When monoclinic AgSbO3 in C2/m is calculated with r2SCAN, the calculated Eg is 0.66 eV. As measured, AgSbO3 (phase not stated) has a band gap of 2.58 eV.
We ran r2SCAN on triclinic AlFe3Mg11Ag11O3F39 in P1 and found that its calculated Eg is 0.57 eV.